Crystal  Space group  Case  Method  Remark  Result
HfSiC2  Cmc21  neutral oxygen interstitial, +1.5% biaxial strain in the (10-10) plane of the ordered structure, 32-atom supercell, referenced to the pure elements  vdW-DF-cx  doubtful: it includes the strain energy of another functional's geometry  E_form -2.14 eV
MoW2Si6  -  slab model of the (100) surface, thickness ≈ 12 Å, indexed as {112} in the underlying tetragonal cell, As substituted for the outermost Si  DFT-PBEsol  -  D(E) averaged from about 0.2 eV below to about 0.2 eV above EF 0.424 states/eV per atom
GaAu  Pnma  silicon incorporated on the gallium sublattice, 25% Si-doped  DFT-PBE  doubtful: the k-mesh, or the interpolation on it, may be too coarse  D(E) averaged from about 0.4 eV below to about 0.4 eV above EF 0.302 states/eV per atom
(010)-oriented TiZrS4 surface  P21/m  thickness t = 5.5 Å  DFT-HSE06  -  electron affinity 5.39 eV
(110)-oriented CsCl-type ruthenium monosilicide surface  -  thickness t = 10.4 Å  DFT-PBE  -  mean nearest-neighbour distance 2.494 Å; geometric slab thickness excluding atomic radii 8.383 Å; closest atom–atom distance 2.446 Å
Janus SnSSe  P3m1  -  PBEsol+D3  -  computed smallest valence-to-conduction band gap at the same k-point 1.171 eV
GaSc2N3  P-3m1  (10-10) surface, 5.5 Å film  DFT-PBEsol  -  ionization potential 5.38 eV
SnPbO2  Pmma  atomically thin sheet, 1 ML  rev-vdW-DF2  -  electron affinity 2.43 eV
BiVS4  P-6m2  Sn substituting for Bi, 1 in 4  DFT (LDA)  -  D(E) averaged from about 0.4 eV below to about 0.4 eV above EF 0.674 states/eV per atom; total spin moment ms of the cell 0.000 μ_B; largest local magnetic moment (spin contribution) 0.000 μ_B
CdSb  Pbca  (001) surface, 8.5 Å film  DFT-PBEsol  -  computed smallest valence-to-conduction band gap at the same k-point 0.882 eV
In2Ga3ScN6  Pm  -  DFT-PBEsol  -  ΔHf -0.34 eV/atom
matlockite (PbFCl)  P4/nmm  (100) surface plane, thickness t = 8.1 Å  DFT-PBEsol  -  surface formation energy 0.27 J/m2